DFT results

BaSrCuO3(1 0 0) surface (Pmmn), film thickness 7.4 Å
functional: DFT (r2SCAN)
remark: doubtful: it includes the strain energy of another functional's geometry
surface energy γ: 1.1 J m-2

chalcopyrite copper indium disulfide(1 1 0) surface, film thickness 7.9 Å
functional: r2SCAN+D3(BJ)
remark: doubtful: it includes the strain energy of another functional's geometry
surface energy γ: 0.7 J m-2

MnFeNi(1 1 0) surface (I4mm), film thickness 3.4 Å
functional: DFT (PBEsol)
surface energy γ: 2.8 J m-2

Pt3NiSi4(0 1 0) surface (P21/m), film thickness 5.3 Å
functional: DFT (PBEsol)
surface energy γ: 1.8 J m-2

AuCu3O2(0001) surface (R-3m), film thickness 11.6 Å
functional: PET-OMat-S (machine-learned potential)
surface energy γ: 0.5 J m-2

hawleyite (cadmium monosulfide), (1 1 0) surface plane, film thickness 14.4 Å
functional: WC
remark: doubtful: it includes the strain energy of another functional's geometry
surface energy γ: 0.5 J m-2

TiGeO4(0 1 0) surface (Cmmm), film thickness 13.0 Å
functional: WC
remark: doubtful: it includes the strain energy of another functional's geometry
surface energy γ: 0.9 J m-2

kesterite Ag2ZnSiSe4(1 0 0) surface, film thickness 12.0 Å
functional: optB88-vdW
remark: doubtful: it includes the strain energy of another functional's geometry
surface energy γ: 0.6 J m-2

PtNiAl2(1 0 0) surface (Pmn21), film thickness 4.1 Å
functional: DFT (LDA)
remark: doubtful: it includes the strain energy of another functional's geometry
surface energy γ: 2.1 J m-2

aluminium arsenide(1 1 0) surface, film thickness 4.1 Å
functional: DFT (r2SCAN)
remark: doubtful: it includes the strain energy of another functional's geometry
surface energy γ: 0.7 J m-2

MnP-type NiSi (Pnma), (001) surface, 11.0 Å film
functional: DFT (PBE)
surface energy γ: 1.9 J m-2

In2GaSb3(11-20) surface (P3m1), film thickness 6.8 Å
functional: PET-OMAD-S (machine-learned potential)
surface energy γ: 0.4 J m-2

zirconium titanate(1 0 0) surface (Pmn21), film thickness 3.9 Å
functional: DFT (PBE)
surface energy γ: 0.4 J m-2

CuPt-ordered InGaAs2(11-20) surface (R3m), film thickness 4.2 Å
functional: DFT (LDA)
remark: doubtful: it includes the strain energy of another functional's geometry
surface energy γ: 0.6 J m-2

HfVN2(11-20) surface (P-6m2), film thickness 3.6 Å
functional: DFT (PBEsol)
surface energy γ: 1.7 J m-2

HfTiGe2(0 1 0) surface (Amm2), film thickness 5.7 Å
functional: DFT (LDA)
remark: doubtful: it includes the strain energy of another functional's geometry
surface energy γ: 1.9 J m-2

LaY(11-20) surface (P3m1), film thickness 3.7 Å
functional: DFT (PBE)
surface energy γ: 1.0 J m-2

InGaP2 (P3m1), (11-20) surface, 8.1 Å film
functional: PET-OMat-S (machine-learned potential)
surface energy γ: 0.5 J m-2

CoNiGe2(0 1 0) surface (Pmc21), film thickness 5.9 Å
functional: DFT (PBE)
surface energy γ: 1.8 J m-2

In2AlPSb2(11-20) surface (P3m1), film thickness 8.7 Å
functional: DFT (PBE)
remark: doubtful: it includes the strain energy of another functional's geometry
surface energy γ: 0.2 J m-2

InGa2Sb3 (I-4m2), (100) surface, 8.8 Å film
functional: DFT (LDA)
remark: doubtful: it includes the strain energy of another functional's geometry
surface energy γ: 0.6 J m-2

Ti (Fm-3m), (110) surface, 8.6 Å film
functional: DFT (PBE)
remark: doubtful: it includes the strain energy of another functional's geometry
surface energy γ: 1.9 J m-2
expt.: Ti (P63/mmc): mean surface energy 1.7 J/m²

γ-titanium monoaluminide(1 1 0) surface, film thickness 10.0 Å
functional: PET-OMAD-S (machine-learned potential)
surface energy γ: 1.8 J m-2

Hf2Pd(1 0 0) surface (I4/mmm), film thickness 8.2 Å
functional: CHGNet 0.3.0 (machine-learned potential)
surface energy γ: 1.5 J m-2

Ga3AlP2As2(0 1 0) surface (Cm), film thickness 9.8 Å
functional: PET-OMAD-S (machine-learned potential)
surface energy γ: 0.8 J m-2

VCoSi(1 1 0) surface (F-43m), film thickness 7.7 Å
functional: DFT (PBE)
surface energy γ: 2.7 J m-2

Cu3Al4(1 0 0) surface (C2/m), film thickness 13.0 Å
functional: MACE-MPA-0 (machine-learned potential)
surface energy γ: 0.9 J m-2

rock salt scandium(III) nitride(0 0 1) surface, film thickness 9.0 Å
functional: LAK
remark: doubtful: it includes the strain energy of another functional's geometry
surface energy γ: 1.3 J m-2

Si3C2Ge(1 0 0) surface (C2), film thickness 5.1 Å
functional: PET-OMat-S (machine-learned potential)
surface energy γ: 1.0 J m-2

Ag2Se (P212121), (100) surface, 4.5 Å film
functional: revPBE
remark: doubtful: it includes the strain energy of another functional's geometry
surface energy γ: 0.1 J m-2

TiTaCN(11-20) surface (R3m), film thickness 7.7 Å
functional: SevenNet-0 (machine-learned potential)
surface energy γ: 2.4 J m-2

hessite (disilver telluride), (0 1 0) surface plane, film thickness 6.6 Å
functional: DFT (r2SCAN)
remark: doubtful: it includes the strain energy of another functional's geometry
surface energy γ: 0.3 J m-2